Simulation summary

Compound & Symmetry & System & Functional & Remark & Formation energy [eV] \\
\hline
MgZr2Pt2 & P4/mbm & neutral Zr vacancy, 30-atom cell, from the pure elements & r²SCAN+SOC & doubtful: it includes the strain energy of another functional's geometry & 3.74 \\
Ta$_2$Mo$_2$S$_5$Se$_3$ & P3m1 & neutral Se monovacancy (V$_\text{Se}$) (site 2 of 3), 48-atom cell, chemical potentials of the pure elements & r²SCAN+SOC & doubtful: it includes the strain energy of another functional's geometry & 3.02 \\
Ga$_2$Al$_2$AsSb$_3$ & Pmm2 & neutral Al monovacancy (V$_\text{Al}$), 32-atom cell, chemical potentials of the pure elements & GGA-PBEsol & - & 2.53 \\
Sc$_3$Pd$_2$Al$_3$Si & P31m & neutral Sc monovacancy (V$_\text{Sc}$), 54-atom cell, chemical potentials of the pure elements & PET-OMat-S (machine-learned potential) & - & 2.67 \\
Cs2TiSb2 & Ibam & neutral Cs vacancy, 30-atom cell, from the pure elements & r²SCAN & - & 2.01 \\
Ba$_2$ZrTiO$_6$ & P4mm & neutral O monovacancy (V$_\text{O}$) (next to 1 Ti and 1 Zr), 30-atom cell, chemical potentials of the pure elements & MACE-MPA-0 (machine-learned potential) & - & 5.49 \\
FeNi$_6$Ga & P4/mmm & neutral Ga monovacancy (V$_\text{Ga}$), 32-atom cell, chemical potentials of the pure elements & GAM & doubtful: it includes the strain energy of another functional's geometry & 3.75 \\
Zr$_5$Ge$_2$Sb & Fmmm & neutral Sb on the Ge site (Sb$_\text{Ge}$), 32-atom cell, chemical potentials of the pure elements & r²SCAN & - & 0.38 \\
CrAsSe & Pca2$_1$ & neutral Se monovacancy (V$_\text{Se}$), 24-atom cell, chemical potentials of the pure elements & GGA-PBEsol & - & 3.06 \\
NbW$_3$ & Fm-3m & neutral W monovacancy (V$_\text{W}$) (next to 4 Nb and 4 W), 32-atom simulation cell, W-rich chemical potentials & GGA-PBEsol & - & 3.79 \\
Zr3Ge2SiN8 & Imm2 & neutral Si interstitial, 28-atom cell, from the pure elements & SCAN & doubtful: it includes the strain energy of another functional's geometry & -1.14 \\
Au5AgGa2 & I4/mcm & neutral Ga vacancy, 32-atom cell, from the pure elements & HSE & doubtful: it includes the strain energy of another functional's geometry & 0.39 \\
La$_2$Zr$_2$O$_5$Te$_2$ & I4/mmm & neutral O monovacancy (V$_\text{O}$) (4-fold site), 33-atom cell, chemical potentials of the pure elements & GGA-PBEsol & - & 6.33 \\
Sb$_3$Te$_2$ & R-3m & neutral Te monovacancy (V$_\text{Te}$), 65-atom simulation cell, Te-rich chemical potentials & GGA-PBEsol & - & 0.74 \\
Ti$_4$AuC$_2$Sb & P-6m2 & neutral Au on the Sb site (Au$_\text{Sb}$), 32-atom cell, chemical potentials of the pure elements & r²SCAN & - & -0.69 \\
Mg$_6$GaSn & P4/mmm & neutral C at an interstitial site (C$_\text{i}$), 32-atom cell, chemical potentials of the pure elements & SCAN+rVV10 & doubtful: it includes the strain energy of another functional's geometry & 0.33 \\
SrYGa & P4/nmm & neutral Y on the Ga site (Y$_\text{Ga}$), 24-atom cell, chemical potentials of the pure elements & MACE-MPA-0 (machine-learned potential) & - & 2.88 \\
Ti2Ir2CoCuAl2 & P-4m2 & neutral Cu-on-Ir antisite (site 2 of 2), 32-atom cell, from the pure elements & PET-OMat-S (machine-learned potential) & - & 1.55 \\
Mg$_2$VO$_3$ & C2/m & neutral vanadium on the Mg site, 48-atom cell, chemical potentials of the pure elements & HSE & doubtful: it includes the strain energy of another functional's geometry & 1.72 \\
ReOCl$_4$ & I4 & neutral O monovacancy (V$_\text{O}$), 30-atom cell, chemical potentials of the pure elements & rVV10 & doubtful & 2.91 \\
Hf2Ta3NbC6 & P-1 & neutral C interstitial, 24-atom cell, from the pure elements & MS-B86bl & doubtful: it includes the strain energy of another functional's geometry & 5.24 \\
ScZrZn$_2$ & P4/mmm & neutral Sc on the Zn site (Sc$_\text{Zn}$), 32-atom cell, chemical potentials of the pure elements & HSE & doubtful: it includes the strain energy of another functional's geometry & 1.70 \\
CuTi$_2$Bi$_3$ & P-4m2 & neutral Cu on the Bi site (Cu$_\text{Bi}$) (8-fold site), 24-atom cell, chemical potentials of the pure elements & r²SCAN & - & 1.45 \\
VPd$_{12}$Ag$_3$ & P4/mmm & neutral Ag monovacancy (v$_\text{Ag}$) (site 2 of 2), 32-atom cell, chemical potentials of the pure elements & DFT-LDA & doubtful: it includes the strain energy of another functional's geometry & 1.99 \\